| Crystal | Space group | Case | Functional | Remark | Result |
|---|---|---|---|---|---|
| TaC | Fm-3m | Os migration by the interstitial mechanism | PBEsol on r²SCAN geometries | not checked against measurements | migration barrier in all three dimensions 1.25 eV; transition-state solution energy of Os, highest saddle, vs. elemental bulk Os 11.59 eV |
| diffusion of the pair of substitutional Cl and a vacancy on Al sites along the Σ5 (210)[001] symmetric tilt grain boundary in L12 Al3Sc | - | - | r²SCAN | not checked against measurements | barrier height for diffusive migration along [001] 1.72 eV; barrier height for diffusive migration along [1-20] 1.99 eV; excess migration barrier over bulk for the easiest direction 0.12 eV; migration barrier in the easiest direction minus the bulk's, plus the segregation energy -2.31 eV |
| Nb | Im-3m | Mn migration by the interstitial mechanism | PBEsol on r²SCAN geometries | not checked against measurements; a lower path may be missing; activation energies built on it missed their lab check | migration barrier in all three dimensions 0.12 eV |
| Ni<sub>3</sub>Si | Pm-3m | vacancy-mediated migration of Re, on Ni's site, paired with a vacancy of Ni | r²SCAN | not checked against measurements; activation energies built on it missed their lab check | migration barrier in all three dimensions 1.20 eV; E<sub>saddle</sub>,max (solute hops) − E<sub>min</sub> (solute–vacancy pair) 1.17 eV |
| CaF2 | Fm-3m | Mg migration by the interstitial mechanism, path: the lowest for long-range travel, charge +2 | HSE06 | not checked against measurements | migration barrier 1.98 eV |
| α-quartz GeO<sub>2</sub> | - | interstitial Be (Be<sub>i</sub>) diffusion, path: the lowest for long-range travel along one line, charge +2 | PBEsol | not checked against measurements | migration barrier 0.50 eV; migration volume (positive if pressure raises the barrier) 1.3 Å³; rate of change of the diffusion barrier with equibiaxial tensile strain in the (001) plane -8 meV/%; lowest (signed) strain coefficient of the migration energy among orientations, under uniaxial tension along [100] -9 meV/%; max. dE_m/dε over orientations (uniaxial stress ∥ [100], tensile ε > 0) 7 meV/% |
| rhombohedral LaAlO<sub>3</sub> | - | interstitial C (C<sub>i</sub>) diffusion, path: the lowest for long-range travel, charge -2 | HSE06 | not checked against measurements | migration barrier 2.26 eV |
| WSi<sub>2</sub> | I4/mmm | vacancy-mediated migration of Rh, on Si's site, paired with a vacancy of Si | optB86b-vdW on r²SCAN geometries | not checked against measurements; an upper bound; activation energies built on it missed their lab check | migration barrier within the (001) plane 0.73 eV; E<sub>m</sub> (3D), upper bound 2.70 eV; E<sub>saddle</sub>,max (solute hops) − E<sub>min</sub> (solute–vacancy pair) 0.25 eV |
| diffusion of the pair of substitutional O and a vacancy on N sites along the Σ5 (001) twist grain boundary in rock-salt TiN | - | - | r²SCAN | not checked against measurements | barrier height for diffusive migration along [310] 2.58 eV; barrier height for diffusive migration along [-130] 2.58 eV; excess migration barrier over bulk for the easiest direction -0.83 eV; migration barrier in the easiest direction minus the bulk's, plus the segregation energy -2.66 eV |
| OsAl | Pm-3m | vacancy-mediated migration of Ca, on Os's site, paired with a vacancy of Os | optB86b-vdW on r²SCAN geometries | not checked against measurements; an upper bound; activation energies built on it missed their lab check | migration barrier in all three dimensions 2.76 eV; E<sub>saddle</sub>,max (solute hops) − E<sub>min</sub> (solute–vacancy pair) 0.72 eV |
| RuTi | Pm-3m | vacancy-mediated migration of Na, on Ru's site, paired with a vacancy of Ru | PBEsol on r²SCAN geometries | not checked against measurements; an upper bound; activation energies built on it missed their lab check | migration barrier in all three dimensions 3.99 eV; E<sub>saddle</sub>,max (solute hops) − E<sub>min</sub> (solute–vacancy pair) 1.64 eV |
| NiSi<sub>2</sub> | Fm-3m | vacancy-mediated migration of Hf, on Ni's site, paired with a vacancy of Ni | PBEsol on r²SCAN geometries | not checked against measurements; activation energies built on it missed their lab check | migration barrier in all three dimensions 3.02 eV; E<sub>saddle</sub>,max (solute hops) − E<sub>min</sub> (solute–vacancy pair) 3.02 eV |
| NbAl<sub>3</sub> | I4/mmm | vacancy-mediated migration of Y, on Al's site, paired with a vacancy of Al | optB86b-vdW on r²SCAN geometries | not checked against measurements; activation energies built on it missed their lab check | migration barrier within the (001) plane 1.61 eV; E<sub>m</sub> (3D), upper bound 2.22 eV; E<sub>saddle</sub>,max (solute hops) − E<sub>min</sub> (solute–vacancy pair) 1.61 eV |
| Ti2CN | I41/amd | K migration by the vacancy mechanism, an ordered alloy, on Ti's site, paired with a vacancy of Ti | optB86b-vdW on r²SCAN geometries | not checked against measurements; activation energies built on it missed their lab check | migration barrier in all three dimensions 4.81 eV; E<sub>saddle</sub>,max (solute hops) − E<sub>min</sub> (solute–vacancy pair) 3.03 eV |
| TiTaN<sub>2</sub> | I4<sub>1</sub>/amd | vacancy-mediated In diffusion on the N sublattice, an ordered alloy | optB86b-vdW on r²SCAN geometries | not checked against measurements; activation energies built on it missed their lab check | energy barrier for migration parallel to [010] 2.32 eV; E<sub>m</sub> (3D), upper bound 2.40 eV; E<sub>saddle</sub>,max (solute hops) − E<sub>min</sub> (solute–vacancy pair) 1.19 eV |
| TiC | Fm-3m | vacancy-mediated migration of Hf, on Ti's site, paired with a vacancy of Ti | RPBE on r²SCAN geometries | not checked against measurements; a lower path may be missing; activation energies built on it missed their lab check | migration barrier in all three dimensions 5.80 eV; E<sub>saddle</sub>,max (solute hops) − E<sub>min</sub> (solute–vacancy pair) 5.62 eV |
| diffusion of the interstitial H along the (101) twin boundary in MnP-type NiSi | - | - | r²SCAN | not checked against measurements; some host atoms leave their sites in the lowest form | barrier height for diffusive migration along [010] 0.75 eV; barrier height for diffusive migration along [-101] 0.94 eV; excess migration barrier over bulk for the easiest direction 0.48 eV; migration barrier in the easiest direction minus the bulk's, plus the segregation energy -0.30 eV |
| diffusion of the pair of substitutional Mo and a vacancy on Al sites along the Σ3 (112)[1-10] symmetric tilt grain boundary in CsCl-type IrAl | - | - | r²SCAN | not checked against measurements; not relaxed in its magnetic state | barrier height for diffusive migration along [1-10] 2.81 eV |
| diffusion of the pair of substitutional Ge and a vacancy on Ni sites in bulk CsCl-type NiAl | - | - | r²SCAN | not checked against measurements | migration energy 2.86 eV |
| Ta<sub>4</sub>N<sub>3</sub> | I4/mmm | interstitial Ti (Ti<sub>i</sub>) diffusion, vacancy-ordered rock-salt structure | RPBE on r²SCAN geometries | not checked against measurements | migration barrier within the (001) plane 2.36 eV; migration barrier in all three dimensions 2.51 eV; transition-state solution energy of Ti, highest saddle, vs. elemental bulk Ti 8.99 eV |
| TaB<sub>2</sub> | P6/mmm | vacancy-mediated migration of Cr, on Ta's site, paired with a vacancy of Ta | PBEsol on r²SCAN geometries | not checked against measurements; activation energies built on it missed their lab check | migration barrier within the (001) plane 5.41 eV; E<sub>m</sub> (3D), upper bound 8.30 eV; E<sub>saddle</sub>,max (solute hops) − E<sub>min</sub> (solute–vacancy pair) 3.01 eV |
| TaN | P-6m2 | vacancy-mediated migration of Be, on N's site, paired with a vacancy of N | r²SCAN | not checked against measurements; activation energies built on it missed their lab check | migration barrier within the (001) plane 3.87 eV; E<sub>m</sub> (3D), upper bound 5.90 eV; E<sub>saddle</sub>,max (solute hops) − E<sub>min</sub> (solute–vacancy pair) 0.85 eV |
| Mo3Si | Pm-3n | Li migration by the interstitial mechanism | PBEsol on r²SCAN geometries | not checked against measurements | migration barrier in all three dimensions 0.45 eV; transition-state solution energy of Li, highest saddle, vs. elemental bulk Li 5.63 eV |
| HfN | Fm-3m | Zr migration by the vacancy mechanism, on Hf's site, paired with a vacancy of Hf | PBEsol on r²SCAN geometries | not checked against measurements; activation energies built on it missed their lab check | migration barrier in all three dimensions 4.90 eV; E<sub>saddle</sub>,max (solute hops) − E<sub>min</sub> (solute–vacancy pair) 4.87 eV |